| compound | system | method | remark | initial-state In 1s binding energy relative to the average for indium in the defect-free film [eV] | initial-state In 1s core-level binding energy shift relative to the same atom in the defect-free structure [eV] |
|---|---|---|---|---|---|
| amorphous indium-gallium oxide (2:1 In:Ga) | In atom (neighbours O at 2.14, 2.17, 2.17, 2.22 and 2.38 Å; H at 1.89 Å; nearest metal Ga at 3.13 Å; 1.89 Å from the defect) at interstitial H (charge -1; as H on metal; nearest metals In at 1.9 Å, In at 2.3 Å, Ga at 3.0 Å, Ga at 3.1 Å and In at 3.2 Å) | r²SCAN | not checked against measurements; a learned potential made the glass; usually not the lowest form at this charge; without the cell's charged background, about 0.2 eV higher per unit of positive charge; with the core hole its sign may differ | -0.31 | -0.27 |